Computed values

crystal	space group	functional	computed minimum direct energy gap [eV]
HfTlCsF₆	P3m1	GW (G0W0@PBE)	8.878